At the DFT (PBEsol) level, a (010) film of Sr2Ag2Ge (about 12 Å thick (on the ordered crystal's own axes)) shows a D(E) averaged from about 0.2 eV below to about 0.2 eV above EF of 0.443 states/eV per atom.

At the mBEEF level, the (100) surface plane of PdNb2 in Fmmm (9.0 Å thick film) shows a D(E) averaged from about 0.2 eV below to about 0.2 eV above EF of 1.099 states/eV per atom.